First-principles data

At the DFT-PBE level, CoFe$_2$Pd (P$\bar{6}$m2) (lattice parameters set to MnFe$_2$Co values) (remark: doubtful) shows a magnetization M of 1.42 μB/atom.
According to DFT-PBE, Dy$_2$KRbS$_4$ (C2/m) (-3% biaxial (001) strain at constant perpendicular cell length) has a ⟨d$_{NN}$⟩ of 2.834 angstrom, a d$_{min}$(K–first shell) of 3.133 angstrom and a longest K bond length in the first coordination shell of 3.237 angstrom.
According to DFT-PBEsol, monoclinic GeBiSbTe4 (C2/m, monoclinic) ((001) biaxial strain, ε = -2.4%) has a cell volume per atom of 29.2 Å3/atom.
According to DFT-PBEsol, ordered In0.5Al0.5Bi (R3m) (remark: doubtful) has a N(E) within ~0.2 eV of E$_F$ of 0.043 states/eV per atom.
According to Stillinger-Weber (force field), SSe$_2$Zn$_3$ (P3m1) (-0.5% strain applied along the [1$\bar{1}$00] axis) has a ΔE vs. the undeformed cell of 0.141 meV/atom and a uniaxial stress (tension positive) of -0.407 GPa.
At the DFT-PBEsol level, Mg$_2$SSe (P$\bar{4}$m2) (+0.8% strain applied along the [001] axis) shows a cell length a of 4.084 angstrom, a c lattice constant of 5.828 angstrom, a mass per unit volume of 2.726 g/cm^3, a ⟨d$_{NN}$⟩ of 2.487 angstrom, a d$_{min}$(Se–first shell) of 2.554 angstrom and a longest Se bond length in the first coordination shell of 2.554 angstrom.
According to DFT-PBEsol, cubic CaO$_3$Ru (Pm$\bar{3}$m) has a ΔE$_f$ of -1.79 eV per atom.
According to DFT (LDA), Mo$_3$NbW$_2$ (C2/m) (biaxial ε$_∥$ = +0.8%, (001) plane) has a cell volume per atom of 15.6 Å3/atom.
According to GLLB-SC, AlInN$_2$ (Cm) has a computed E$_g$^dir of 2.368 eV. Measurements on Al0.5In0.5N (alloy, wurtzite, P63mc) find an optical gap of 2.56 eV (film, sputtered on sapphire, degenerate n-type 10^20-10^21 cm-3, Burstein-Moss shifted).
According to PET-OMat-S+D3(BJ) (machine-learned potential), Ge$_3$N$_8$Si$_3$ (P$\bar{6}$) (biaxial ε$_∥$ = +0.75%, (0001) plane) has a ΔE vs. the undeformed cell of 1.815 meV/atom and a mean biaxial stress (tension positive) of 3.373 GPa.
At the DFT (LDA) level, CIn$_2$KP (P4mm) (biaxial ε$_∥$ = -1.5%, (110) plane) (remark: doubtful: it relaxed to a cell whose proportions differ from the given one's by over 8%) shows a N(E) within ~0.2 eV of E$_F$ of 0.239 states/eV per atom, a ΔE vs. the undeformed cell of 2.947 meV/atom and a mean biaxial stress (tension positive) of -1.352 GPa.
According to DFT-PBE, F$_2$LuNPSb (Pm) has a cell length a of 7.079 angstrom, a lattice parameter b of 3.767 angstrom, a c lattice constant of 8.314 angstrom, a mass per unit volume of 5.742 g/cm^3, a ⟨d$_{NN}$⟩ of 2.152 angstrom and an angle β between the conventional lattice vectors a and c of 97.83 deg.
At the DFT (LDA) level, RuPdZnPb (P4mm) (+1.6% biaxial strain in the (001) plane) shows a N(E) within ~0.2 eV of E$_F$ of 0.439 states/eV per atom, an average Fermi velocity of 4.793 10⁵ m/s, a ΔE vs. the undeformed cell of 5.437 meV/atom and a mean biaxial stress (tension positive) of 3.503 GPa.
According to DFT (r2SCAN), Li2O (Pn-3m) has a conduction-band effective mass of 0.56 m_e.
According to DFT-PBE, CHf$_2$N$_3$Ti$_2$ (Pmm2) (+3% biaxial (010) strain at constant perpendicular cell length) has a N(E) within ~0.2 eV of E$_F$ of 0.380 states/eV per atom, a ΔE vs. the undeformed cell of 34.60 meV/atom and a mean biaxial stress (tension positive) of 15.73 GPa.
According to DFT (r2SCAN), HfN$_2$Ti (P$\bar{6}$m2) (remark: doubtful) has a ΔE$_f$ of -1.88 eV per atom.